Computed values

When a tetragonal Np(100) slab [No. 129] (11.4 Å thick film) is calculated with r2SCAN meta-GGA, the surface energy is 1.92 J/m2. When Se-site Cl (Cl(Se)) (site 1 of 2) in triclinic La6SnP2Se3 [No. 2] (1 out of 9) is calculated with r2SCAN meta-GGA, the density of states within about 0.4 eV of the Fermi level is 0.378 states/eV per atom. We ran DFT (PBEsol) on orthorhombic Ba2CaO3 [No. 71] and found that its shear modulus (Hill average) is 42.71 GPa, its Young's modulus (Hill average) is 109.1 GPa, its Poisson's ratio (Hill average) is 0.278, its longitudinal speed of sound in a polycrystal is 5.018 km/s, its transverse speed of sound in a polycrystal is 2.784 km/s and its elastic Debye temperature is 350.9 K. We ran r2SCAN meta-GGA on monoclinic Pb2Ti4O9Cl2 [No. 12] and found that its volume is 15.0 Å³/atom. When a tetragonal Ti2NbGe2(100) slab [No. 127] (10.2 Å thick film) is calculated with BEEF-vdW, the work function is 4.33 eV. When a tetragonal CaCo2Sb2(101) slab [No. 139] (11.8 Å thick film) is calculated with optPBE-vdW, the net magnetic moment is 0.39 μB/atom. When NiTiO3 (R-3) is measured, the ordered moment is 2.3 μB (for Ni, neutron diffraction). When ilmenite NiTiO3 [No. 148] is calculated with HSE06 hybrid DFT (remark: not the ground state), the computed widest gap near the Fermi level is 3.933 eV, the computed gap between filled and empty levels is 3.933 eV and the largest spin moment on one atom is 1.733 μB. We ran AM05 on As substituting for Ge in Ca3IrIn3Ge2 [P31m] (1 in 6) and found that its density of states within about 0.4 eV of the Fermi level is 0.502 states/eV per atom. When Hf-site Nb (Nb(Hf)) in tetragonal Hf2Ge [No. 140] (1 out of 16) is calculated with HSE12s, the density of states within about 0.4 eV of the Fermi level is 0.306 states/eV per atom. We ran DFT (PBEsol) on In-site Pb (Pb(In)) in trigonal YSc3In2N6 [No. 164] (1 out of 8) and found that its substitution energy is 2.39 eV. We ran r²SCAN+rVV10 on the (001) surface of KNaZnO2 [C2/c] (8.9 Å film) and found that its ionization energy is 3.84 eV. We ran r2SCAN meta-GGA on O-site C (C(O)) in cubic Ca6In2O [No. 225] (1 out of 4) and found that its substitution energy is 6.68 eV. When a tetragonal VWPd4(110) slab [No. 123] (3.9 Å thick film) is calculated with HSE06 hybrid DFT (remark: doubtful), the density of states within about 0.2 eV of the Fermi level is 0.495 states/eV per atom. In experiments on undoped Ga2.5As1.5Se1.5 (alloy, sphalerite, F-43m), the band gap is 1.6 eV (conductivity and Hall vs temperature). When Ga-site Hg (Hg(Ga)) (next to 3 As and 1 Se) in orthorhombic Ga5As3Se3 [No. 25] (1 out of 30) is calculated with DFT-LDA, the computed widest gap near the Fermi level is 0.380 eV and the computed gap between filled and empty levels is 0.000 eV. When Sn substituting for As in Na2RaAs2 [I4/mmm] (1 in 18) is calculated with r2SCAN meta-GGA, the lattice constant a is 4.813 Å, the lattice constant c is 12.33 Å, the mean distance from the doped site to its nearest neighbour is 2.670 Å and the change in volume per atom is 1.656 %. We ran HSE06 hybrid DFT on hexagonal ScAgSn [No. 186] and found that its density of states within about 0.4 eV of the Fermi level is 0.210 states/eV per atom. When a tetragonal Ti2IrGe2(100) slab [No. 128] (9.6 Å thick film) is calculated with HSE03 (remark: doubtful: it includes the strain energy of another functional's geometry), the surface energy is 1.57 J/m2. We ran DFT (PBEsol) on the (11-20) surface of K4CdBi2 [R-3m] (9.1 Å film) and found that its surface energy is 0.25 J/m2. We ran DFT (PBEsol) on N-site C (C(N)) (next to 6 Sc) in cubic ZrSc3N4 [No. 221] (1 out of 16) and found that its substitution energy is 3.19 eV. We ran r²SCAN+rVV10 on hexagonal V4ZnGeC2 [No. 187] and found that its formation energy is -0.51 eV/atom. When Al-site Ge (Ge(Al)) in tetragonal YIrAl4Si2 [No. 123] (1 out of 16) is calculated with r2SCAN meta-GGA, the lattice constant a is 4.191 Å, the lattice constant c is 8.072 Å, the mean distance from the doped site to its 9 nearest neighbours is 2.775 Å and the change in volume per atom is 0.342 %. We ran DFT (PBEsol) on triclinic Pb2Sn2SeTe3 [No. 1] and found that its lattice constant a is 4.442 Å, its lattice constant b is 7.673 Å and its lattice constant c is 7.705 Å. We ran r2SCAN meta-GGA on orthorhombic In3AsS2 [No. 71] and found that its formation energy is -0.50 eV/atom. We ran r²SCAN-L on a freestanding sheet of monoclinic IrNiSe4 [No. 12] (3L) and found that its density of states within about 0.2 eV of the Fermi level is 0.555 states/eV per atom.